Simulation summary

crystal & space group & method & result \\
\hline
TlMgUCl₆ & P3̄1c & r²SCAN+U & principal component of the electric field gradient at the chlorine site -4.58 ×10²¹ V/m²; EFG asymmetry (Cl) 0.46; unsigned quadrupole coupling constant (QCC) of Cl 9.06 MHz; highest zero-field quadrupole resonance frequency of the Cl nuclei 4.69 MHz \\
geversite (platinum diantimonide) & - & r2SCAN & principal component of the electric field gradient at the antimony site 5.97 ×10²¹ V/m²; EFG asymmetry (Sb) 0.00; unsigned quadrupole coupling constant (QCC) of Sb 78.4 MHz; highest zero-field quadrupole resonance frequency of the Sb nuclei 23.5 MHz \\
Nb₃NiAl₃Si₂ & P6̄2m & r2SCAN & principal component of the electric field gradient at the niobium site 0.99 ×10²¹ V/m²; EFG asymmetry (Nb) 0.30; unsigned quadrupole coupling constant (QCC) of Nb 7.69 MHz; highest zero-field quadrupole resonance frequency of the Nb nuclei 1.27 MHz; principal component of the electric field gradient at the nickel site 0.54 ×10²¹ V/m²; EFG asymmetry (Ni) 0.00 \\
SrCo3(P2O7)2 & P21/c & r²SCAN+U & principal component of the electric field gradient at the strontium site -4.03 ×10²¹ V/m²; EFG asymmetry (Sr) 0.70; unsigned quadrupole coupling constant (QCC) of Sr 29.7 MHz; highest zero-field quadrupole resonance frequency of the Sr nuclei 4.75 MHz \\